DFT results

| compound | space group | system | theory | result |
|---|---|---|---|---|
| BeWN2 | P63mc | - | MPB, on r2SCAN+rVV10 with the gap of HSE06 | minimum waveguide pitch (two guides, λ = 1550 nm) 1035 nm |
| cesium bismuth telluride (Cs₃BiTe₃) | P2₁3 | temperature: 300 | Boltzmann equation in r2SCAN+rVV10 | mean phonon thermal conductivity κph at 300 K calculated using r2SCAN with van der Waals corrections 0.18 W/(m·K); smallest principal value of the lattice thermal conductivity tensor at 300 K from the Boltzmann transport equation with r²SCAN 0.18 W/(m·K); ratio of largest to smallest principal lattice thermal conductivity at 300 K from the phonon Boltzmann equation at the r²SCAN level 1.00; mean phonon Γ/ω at 300 K (r2SCAN BTE) 5.60 %; off-diagonal share of the lattice thermal conductivity at 300 K from r2SCAN Boltzmann transport 47.00 % |